First-principles data

tetragonal Ba-Ni-Sn compound BaNiSn3 (I4mm, no. 107), keeping the SrNiSn3 lattice; HSE06 hybrid DFT; calculated band gap: 0.00 eV
orthorhombic Pd-Au compound Pd4Au (Immm, no. 71), (010) biaxial strain, ε = +1.5%; DFT (PBEsol); density of states N(E) averaged over approximately EF ± 0.2 eV: 1.788 states/eV per atom; E_strain: 2.124 meV atom⁻¹; mean in-plane stress σ∥ (positive = tensile): 1.369 GPa
tetragonal In-Sn compound InSn3 (I4/mmm, no. 139); r2SCAN meta-GGA; average volume per atom: 27.0 Å³/atom
Rb5AgO2Te (P4/mmm); r2SCAN meta-GGA; electron effective mass m*: 0.60 m₀
ScTiNO2 (I212121); DFT (PBEsol); electron effective mass m*: 0.66 m₀
orthorhombic Al2NP (Pmc2_1, no. 26), P = 12 GPa; r²SCAN+D3(BJ); calculated minimum direct energy gap: 1.199 eV
MgYCuGa (F-43m); BEEF-vdW; density of states N(E) averaged over approximately EF ± 0.2 eV: 0.359 states/eV per atom; mean Fermi velocity ⟨vF⟩: 7.163 10⁵ m/s
rhombohedral hafnium titanium germanide HfTiGe2 (R-3m, no. 166); r2SCAN meta-GGA; in-plane ρ0 × λ (⊥ c): 36.80 10⁻¹⁶ Ω m²; ρλ along the c-axis: 28.66 10⁻¹⁶ Ω m²
Ti6Nb2VZn3 (Cmmm), +1.2% biaxial strain in the (001) plane; SOGGA11; density of states N(E) averaged over approximately EF ± 0.4 eV: 1.390 states/eV per atom; E_strain: 1.329 meV atom⁻¹; mean in-plane stress σ∥ (positive = tensile): 1.313 GPa
Nb5Mo3 (P4/mmm); HSE12s; bulk modulus: 220 GPa
rhombohedral Pt-Ni compound PtNi (R-3m, no. 166); r2SCAN meta-GGA; a-axis length: 2.700 Å; cell parameter along the c axis: 12.71 Å; ρ_calc: 15.75 g cm⁻³; average nearest-neighbor distance ⟨dNN⟩: 2.631 Å; shortest Ni nearest-neighbour distance: 2.631 Å; longest Ni bond length in the first coordination shell: 2.700 Å
tetragonal Mn-Co-Zn compound Mn2CoZn (P4mm, no. 99), +1.5% equibiaxial strain in (100), other strain components zero; PET-OMat-S (machine-learned potential) (remark: without LO-TO splitting); highest Γ-point phonon frequency: 242 1/cm